DFT results

Crystal  Space group  System  Method  Remark  E_surf [J/m2]
CrB-type ZrNi  -  (001) surface plane, 10.2 Å thick film  revPBE  doubtful: it includes the strain energy of another functional's geometry  1.99
BaGa2As2  P21/c, #14  (010) surface plane, 4.9 Å thick film  BLYP+D3  doubtful: it includes the strain energy of another functional's geometry  0.87
Al4PAs2Sb  P3m1, #156  (11-20) surface plane, 10.2 Å thick film  r2SCAN meta-GGA  -  0.65
Ga2AlPAs2  I-4m2, #119  (100) surface plane, 7.9 Å thick film  PET-OMat-S (machine-learned potential)  -  0.65
IrPd2NiSi2  P3m1  (11-20) surface, 4.0 Å film  DFT (PBE)  doubtful: it includes the strain energy of another functional's geometry  1.59
MoSn2  P6222, #180  (0001) surface plane, 7.4 Å thick film  MACE-MPA-0 (machine-learned potential)  -  0.83
NiFe  Pmma, #51  (001) surface plane, 12.9 Å thick film  DFT (PBEsol)  -  2.41
CoNiB  Ima2  (010) surface, 7.4 Å film  DFT (PBEsol)  -  3.24
WPb2  P6222, #180  (0001) surface plane, 10.2 Å thick film  DFT (PBE)  -  0.44
TiWCN  P3m1, #156  (11-20) surface plane, 8.6 Å thick film  DFT-LDA  -  3.59
TiMoGe2  P-6m2, #187  (010) surface plane, 7.6 Å thick film  r2SCAN meta-GGA  doubtful: it includes the strain energy of another functional's geometry  1.66
Fe2PtPd  Pmmm  (110) surface, 6.5 Å film  DFT (PBE)  doubtful: it includes the strain energy of another functional's geometry  1.68
Au2Cu  P-3m1, #164  (0001) surface plane, 13.4 Å thick film  EAM (force field)  -  1.19
TaW  Cmmm, #65  (100) surface plane, 8.1 Å thick film  MACE-MPA-0 (machine-learned potential)  -  3.25
TaWMo  Fmm2, #42  (100) surface plane, 6.4 Å thick film  DFT (PBEsol)  -  3.89
MgZr2O5  Cmcm  (001) surface, 5.2 Å film  rigid-ion Morse (force field)  -  2.56
Al2Cu  C2/m, #12  (001) surface plane, 9.0 Å thick film  PET-OMAD-S (machine-learned potential)  -  0.84
double perovskite BYNO  -  (110) surface plane, 8.9 Å thick film  PW91  doubtful: it includes the strain energy of another functional's geometry  1.37
Mn2FeNi  P4mm  (110) surface, 3.5 Å film  DFT (PBEsol)  -  3.03
α-nickel monosulfide  -  (10-10) surface plane, 14.9 Å thick film  MACE-MPA-0 (machine-learned potential)  -  0.53
zincblende mercuric selenide  F-43m, #216  (110) surface plane, 11.1 Å thick film  PBE+D3(BJ)  doubtful: it includes the strain energy of another functional's geometry  0.32
In2GaAl2As5  R3m, #160  (11-20) surface plane, 4.1 Å thick film  DFT (PBEsol)  -  0.53
Ti2CrN3  I4/mmm, #139  (110) surface plane, 6.3 Å thick film  DFT (PBE)  -  1.08
PbCl2-type barium chloride  -  (010) surface plane, 4.7 Å thick film  PBEsol+D3  doubtful: it includes the strain energy of another functional's geometry  0.34